DFT results

Si-terminated NiSi2(111) surface with one Si atom at 1.4 Å depth replaced by Ir / BEEF-vdW on rescaled rev-vdW-DF2 geometries (remark: the same calculation in rev-vdW-DF2 missed its lab check on pure metals) / substitutional energy of Ir at the Si site (μ_Ir and μ_Si from the pure solids): 0.10 eV / segregation energy ΔE_seg referenced to a like site 4.6 Å beneath the surface (negative values favour this site): 0.24 eV